Simulation summary

Pb on Ta's site in ferroelectric LiTaO3 (space group R3c) was studied in DD-RSH-CAM (remark: spin-orbit coupling matters here, and is left out; this method missed its lab check), where its transition level above valence band (+3/-1) equals 2.02 eV, its transition level below conduction band (+3/-1) equals 4.53 eV, its transition level above valence band (-1/-3) equals 4.68 eV and its transition level below conduction band (-1/-3) equals 1.86 eV.

Within r²SCAN, migration of Co along a Σ3 [1-10](111) symmetric tilt grain boundary in fcc-Cu (remark: this method missed its lab check) is found to have an activation energy including any defect formation (along [1-10]) of 1.99 eV, an activation energy including any defect formation (along [11-2]) of 1.99 eV, an activation energy in the easiest direction minus the bulk's of 0.01 eV and an activation energy in the easiest direction minus the bulk's, plus the segregation energy of 0.01 eV.

Within r²SCAN, tantalum interstitial in amorphous Si2N2O (charge 0, mean over cells) (remark: not checked against measurements; a learned potential made the glass; a lower path may be missing; a saddle is unconfirmed; the guest binds to a flaw of the glass in some cells) is found to have a barrier to migrate 10 Å from its lowest site of 5.33 eV.

A Co_Si center in beta-silicon carbide (3C polytype, charge 0, spin 1/2, about Cs symmetry, nucleus: Co with 4 C at 1.93 to 1.94 Å, part of the defect and with the most spin) was studied in HSE06, where its net spin on the atom (in its Voronoi cell) equals 1.424 electrons, its net s spin on the atom (in its PAW sphere) equals 0.011 electrons, its net p spin on the atom (in its PAW sphere) equals 0.007 electrons and its net d spin on the atom (in its PAW sphere) equals 1.329 electrons.

the oxo-transfer reaction CoCl2 + N2O → CoOCl2 + N2 in the gas phase was studied in ωB97X-D3(BJ), where its reaction entropy at 298 K and 1 bar equals 18.3 J/(mol K) and its zero-point contribution to the reaction enthalpy equals -7.7 kJ/mol.

Within binary-encounter-Bethe (BEB) theory on Hartree-Fock orbitals with an ωB97M-V threshold, gaseous SBr (name: sulfur monobromide) (remark: this method missed its lab check) is found to have a peak total electron-impact ionization cross section of 7.41 Å².

H absorbed interstitially below the stepped Ru(10-15) surface (the most weakly bound atom of an adsorbed layer of 9.9 H atoms/nm² (10 per cell), with the others left on the surface, most stable site 2.15 to 4.3 Å deep) was studied in RPBE on rescaled rev-vdW-DF2 geometries (remark: the same calculation in rev-vdW-DF2 missed its lab check on pure metals), where its energy relative to H on the surface equals 0.69 eV.

A Ga atom (with a share of the trapped electrons; neighbours O at 1.92, 2.01, 2.01 and 2.11 Å; nearest metal Ga at 2.46 Å; 3.34 Å from the defect) at interstitial H (charge -1; as a hydroxyl; nearest metals Ga at 2.5 Å, Ga at 2.6 Å, Ga at 3.1 Å, Ga at 3.1 Å and Ga at 3.2 Å) in amorphous Ga2O3 was studied in HSE06 on r2SCAN geometries (remark: such values missed their lab check; a learned potential made the glass; metals trap two of the electrons; includes a lasting rearrangement of the glass), where its quadrupole coupling C_Q of ⁷¹Ga equals -15.1 MHz and its field-gradient asymmetry η equals 0.63.

Within r²SCAN, titanium trialuminide (space group I4/mmm) (D022 structure, in shear on (001) along [110], other stresses relaxed) (remark: past the first instability in r2SCAN) is found to have a distance between the Ti-Al neighbours that the load stretches most (at 21% shear strain) of 3.171 Å, a distance between the Ti-Al neighbours that the load stretches most (at 22.8% shear strain) of 3.201 Å, a distance between the Ti-Al neighbours that the load stretches most (at 24.5% shear strain) of 3.232 Å and a distance between the Ti-Al neighbours that the load stretches most (at 28% shear strain) of 3.294 Å.

Within r2SCAN+rVV10, the reaction Ca-O + NH3 → Ca-NH2 + H-O of one molecule with one Ca-O bond in non-crystalline CaMgSi2O6 (at one 2.41 Å bond picked as typical, with the attacked Ca bonded to 7 O, and the leaving O to 1 Si and 3 Ca at angles of 98°, 101° and 161° to the bond, at the transition state) (remark: a learned potential made the glass; other bonds change too; the attacked bond doesn't fully break) is found to have an imaginary wavenumber with the rest of the glass held still of 61 cm-1, a distance from the attacked Ca to the leaving O of 3.05 Å, a distance from the attacked Ca to the molecule's N of 2.37 Å, a distance from the molecule's N to the transferred H of 2.87 Å and a distance from the leaving O to the transferred H of 0.96 Å.

The ledge along [1-10] on the (110)-oriented surface of rhodium (space group Fm-3m) (unreconstructed, one layer high, from the vicinal (3 3 -1) surface with terraces 5.7 Å wide) was studied in r2SCAN+rVV10 on rescaled PBEsol geometries (remark: run without spin, though a magnetic state lies lower; such dipoles came out smaller than the few measured ones), where its step dipole moment per period (positive if it lowers the work function) equals -0.069 D.

Within transition-state theory on RPBE with r2SCAN+rVV10's prefactor, isolated Hf(ads) at step B (triangular microfacet) of Ir(111) (remark: the same calculation in r2SCAN+rVV10 missed its lab check on barriers) is found to have a rate per path of hopping along the step's foot (25 °C) of 120 s⁻¹, a rate per path of hopping along the step's foot (100 °C) of 13000 s⁻¹, a rate per path of hopping along the step's foot (250 °C) of 2.6e+06 s⁻¹ and a rate per path of hopping along the step's foot (400 °C) of 4.9e+07 s⁻¹.